CuWO₄ (P1̄), (011̄) surface, O-terminated, with Cu beneath, from the bulk band edges by r2SCAN meta-GGA -> electron affinity χ 5.08 eV
chalcopyrite AgAlTe₂, (110) surface, Te-terminated, with AgAl beneath, from the bulk band edges by r2SCAN+rVV10 -> VBM depth below vacuum 5.38 eV
MgMo₀.₅Cr₀.₅O₄ (C2/m), statistically disordered mixed crystal by r2SCAN meta-GGA -> E_form -2.37 eV atom⁻¹
Mo4CrSi3 (I4/mcm), (101) surface, ending in Mo over Si by r2SCAN meta-GGA -> surface energy 2.42 J/m²
CsMgH₃ (R3̄m), (101̄1) surface, Cs-terminated, with H beneath, from the bulk band edges by r2SCAN meta-GGA -> electron affinity χ 0.88 eV
CdMgSe (Cd content 25.7%) (F4̄3m), statistically disordered mixed crystal by r2SCAN+rVV10 -> atomic volume 26.6 Å³ per atom
α-BaHf(PO₄)₂, (112̄) surface, O-terminated, with O, O and PO beneath by r2SCAN meta-GGA -> energy of occupied surface states above the valence band maximum 0.69 eV, mean tensile surface stress (τ11 + τ22)/2 0.8 N/m
SrMg₅Ga₂ (Immm), (010) surface, terminated by 2 Mg, with SrMgGa₂ beneath by r2SCAN meta-GGA -> surface energy 0.75 J/m²
MgMnGa4Se8 (P-4), (110) surface, ending in half a plane of Ga2Se4 over MgMnGa2Se4, from the bulk band edges by r2SCAN+rVV10 -> electron affinity χ 4.47 eV
MoP (P-6m2), dilute V solute by r2SCAN meta-GGA (remark: it replaces Mo; with a chemical potential of -1.16 eV for the replaced atom) -> ΔH_sol (elemental solute reference) -1.50 eV
ZnSc₂O₄ (Fd3̄m), Zn monovacancy by r2SCAN with HSE06 band edges -> number of unpaired electrons in the -1 charge state 1, number of unpaired electrons in the -2 charge state 0.00
Y₆PdBr₁₀ (P1̄), H interstitial defect, optimal growth conditions for forming the defect by r2SCAN+rVV10 with HSE06 band edges -> E_f(q = +1, EF = E_VBM) 0.73 eV, E_f(q = -1, EF = E_VBM) 1.36 eV